- TaW3Se8 (space group Imm2), +1.5% uniaxial strain along [100]: r2SCAN+D3(BJ) longest W bond length in the first coordination shell 2.551 Å, average lateral strain -0.260 %